Q: What does DFT-r2SCAN give for ScHf4MoTc2O in P4/mmm, No. 123?
A: The bulk modulus B_0 is 169 GPa.

Q: What does DFT-r2SCAN give for the (10-2) facet of Pt5Se4 in P2_1/c, No. 14?
A: The work function Φ is 5.2 eV.

Q: What does DFT-r2SCAN give for PtSi2 in Cmce?
A: The formation energy per atom is -0.4 eV per atom.

Task: estimate the DD-r2SCANH with spin-orbit coupling result for Mg2SnGeN4 in Pmn2_1, No. 31.
Answer: bandgap difference (lowest direct − fundamental, DD-r2SCANH) 0.00 eV